Calculated properties

formula	system	method	remark	thermodynamically stable charge state at E$_{F}$ = E$_{VBM}$ of monoclinic ZrO$_{2}$ [e]	equilibrium charge state q for E$_{F}$ at the monoclinic ZrO$_{2}$ CBM [e]
interstitial H near the monoclinic ZrO$_{2}$(001)/amorphous SiO$_{2}$ interface	on the a-SiO$_{2}$ side, 0.4 Å from interface 1, bonds: 1 O at charge +1, 2 Zr at charge -1	HISS	one site in one model; shallow levels aren't counted; its depth differs with its charge	1	-1